Calculations on Al$_{2}$Sc$_{2}$Zr [I4/mmm] with AM05 yield a formation energy of -0.17 eV atom⁻¹.

Calculations on As$_{3}$In$_{6}$PSb$_{2}$ [P$\bar{4}$m2] with DFT-LDA (remark: doubtful: it includes the strain energy of another functional's geometry) yield a formation energy of -0.13 eV atom⁻¹.

Calculations on BiHgP [P3m1] with vdW-DF3-opt2 (remark: doubtful: it includes the strain energy of another functional's geometry) yield a formation energy of 0.13 eV atom⁻¹.

Calculations on Br$_{3}$ClF$_{4}$Rb$_{2}$Sc$_{2}$ [I4mm] with r²SCAN+D3(BJ) yield a formation energy of -3.15 eV atom⁻¹.

Calculations on Nb$_{2}$Pd$_{3}$Ta [P4/mmm] with vdW-DF-cx (remark: doubtful: it includes the strain energy of another functional's geometry) yield a formation energy of -0.32 eV atom⁻¹.

Calculations on AlGeTe [R$\bar{3}$m] with PET-OMat-S+D3(BJ) (machine-learned potential) yield a formation energy of -0.23 eV atom⁻¹.

With PET-OMat-S (machine-learned potential), we obtain for AlGaN$_{6}$Y$_{4}$ [C2/m] a formation energy of -1.23 eV atom⁻¹.

Calculations on MgSiAs2 [Pna21] with HSE06 hybrid DFT yield a formation energy of -0.40 eV atom⁻¹.

With r²SCAN+SOC, we obtain for ZrTa2C [Cmmm] a formation energy of -0.51 eV atom⁻¹.

Calculations on GaAl4As3Bi2 [R3m] with optPBE-vdW (remark: doubtful: it includes the strain energy of another functional's geometry) yield a formation energy of -0.24 eV atom⁻¹.

With PET-MAD-S 1.6 (machine-learned potential), we obtain for Mg4ZnS2Te3 [R3m] a formation energy of -1.17 eV atom⁻¹.

With PET-MAD-S 1.6 (machine-learned potential), we obtain for AsCHf$_{2}$ [R3m] a formation energy of -1.13 eV atom⁻¹.

Calculations on PdPt$_{2}$Sn [P4/mmm] with r2SCAN meta-GGA yield a formation energy of -0.45 eV atom⁻¹.

With PET-OMat-S (machine-learned potential), we obtain for AsAu$_{2}$Cs$_{4}$Sb [Amm2] a formation energy of -0.52 eV atom⁻¹.

With rev-vdW-DF2, we obtain for SnGe3S8 [P1] a formation energy of -0.33 eV atom⁻¹.

Calculations on In$_{5}$N$_{2}$P$_{2}$Sb [R3m] with r²SCAN+SOC yield a formation energy of 0.01 eV atom⁻¹.

With DFT (PBEsol), we obtain for Bi4O4TeS [Cmmm] (remark: doubtful: it relaxed to a cell whose proportions differ from the given one's by over 8%) a formation energy of -0.97 eV atom⁻¹.

Calculations on CdGe$_{2}$P$_{4}$Zn [I$\bar{4}$] with DFT (PBEsol) yield a formation energy of -0.15 eV atom⁻¹.

Calculations on Cu$_{3}$W$_{4}$ [P6/mmm] with DFT (PBEsol) yield a formation energy of 0.29 eV atom⁻¹.

With r²SCAN+D3(BJ), we obtain for Cd$_{2}$K$_{2}$Li$_{2}$SSe$_{3}$ [C2] a formation energy of -1.22 eV atom⁻¹.

Calculations on N$_{4}$TaV$_{2}$Zr [Pmm2] with MACE-MPA-0 (machine-learned potential) yield a formation energy of -1.03 eV atom⁻¹.

Calculations on Mg$_{2}$PRu$_{2}$ [P4/mbm] with TM yield a formation energy of -0.36 eV atom⁻¹.

With HSE06 hybrid DFT, we obtain for Ge$_{2}$HfTe$_{2}$Ti [P4mm] a formation energy of -0.70 eV atom⁻¹.

Calculations on NO$_{2}$ScZn$_{2}$ [Cmc2$_{1}$] with r²SCAN+rVV10 yield a formation energy of -1.84 eV atom⁻¹.

With AM05, we obtain for Cd$_{4}$HgSeTe$_{4}$ [R3m] (remark: doubtful: it includes the strain energy of another functional's geometry) a formation energy of -0.35 eV atom⁻¹.

With DFT-LDA, we obtain for CrIrSe [Cmcm] a formation energy of -0.28 eV atom⁻¹.

Calculations on As$_{4}$Cd$_{2}$GeSi [I$\bar{4}$] with WC yield a formation energy of -0.07 eV atom⁻¹.

Calculations on Al$_{4}$Ge$_{2}$LaPd [R$\bar{3}$m] with SevenNet-l3i5 (machine-learned potential) yield a formation energy of -0.60 eV atom⁻¹.

Calculations on CCuN$_{2}$ [P2$_{1}$/c] with DFT-LDA (remark: doubtful: it includes the strain energy of another functional's geometry) yield a formation energy of 0.19 eV atom⁻¹.

Calculations on As$_{2}$O$_{6}$Sr [C2/m] with r²SCAN+D3(BJ)-ATM yield a formation energy of -1.80 eV atom⁻¹.

With r²SCAN+D3(BJ), we obtain for NaInSe2 [R-3m] (remark: doubtful: it includes the strain energy of another functional's geometry) a formation energy of -1.03 eV atom⁻¹.

Calculations on KZnSO4F [C2/c] with BEEF-vdW yield a formation energy of -1.83 eV atom⁻¹.